At the r2SCAN+rVV10 level, a neutral vacant tellurium site (site 2 of 2) in Bi3Te2Se (P-3m1) (36-atom simulation cell, with respect to the elemental phases) shows a formation energy of 1.92 eV.
At the GGA-PBEsol level, a neutral Pt-on-Ni antisite in Zr2PtNiGe4 (Pm) (32-atom cell) shows an average outward breathing displacement of the defect's nearest neighbours of 0.101 angstrom and a max. displacement of host atoms of 0.134 angstrom.
At the r2SCAN0 level, neutral antisite silicon on the germanium sublattice (site 8 of 9) in SnGe9Si2 (Cm) (36 atoms per supercell) shows a calculated largest spacing between adjacent energy levels near the Fermi level of 1.192 eV and a calculated ε(lowest unoccupied) − ε(highest occupied) of 1.192 eV.
According to r2SCAN+D3(BJ), a neutral vacant magnesium site (site 3 of 3) in Mg2ZnO3 (Cmmm) (48 atoms per supercell) (remark: doubtful) has a total magnetization of the cell of 0.438 Bohr magnetons and a maximum local spin moment of 0.041 Bohr magnetons.
At the HSEsol level, a neutral vacant nickel site in VNiGa (I4mm) (27 atoms per supercell) shows a density of electronic states g(E) within roughly 0.4 eV on either side of the Fermi level of 0.462 states/eV per atom.
At the HISS level, BeZnS2(100) (Pna21) (12.4 Å thick) shows an ionization potential of 7.26 eV.
According to r2SCAN+D4, AgCu2In4 (Fmm2) has a density of electronic states g(E) within roughly 0.4 eV on either side of the Fermi level of 0.364 states/eV per atom.
At the r²SCAN level, Pd6CuGa5 (P2/m) shows a shortest nearest-neighbor distance of 2.539 angstrom.